cubic CsCdCl₃ by r²SCAN → incompressibility 36 GPa
CdZn₅Se₂Te₄ [P3m1, no. 156] by PET-OMAD-S (machine-learned potential) → incompressibility 50 GPa
KHfF₅ [Immm, no. 71] by GGA-PBEsol → calculated E_g (direct) 6.797 eV
TiTaMnIr [F4̄3m, no. 216] by r²SCAN → density of electronic states g(E) within roughly 0.2 eV on either side of the Fermi level 0.760 states/eV per atom, average band velocity magnitude at E_F 3.429 10⁵ m/s, spin polarization ratio near the Fermi energy 48.76 %, largest atomic spin magnetic moment 1.535 μB